Calculated properties

Compound  Case  Functional  Angle N-Sn-N [deg]
gaseous SnF2(NH2)2⁺  doublet, cation of: diamidodifluorotin  ωB97X-D3(BJ)  107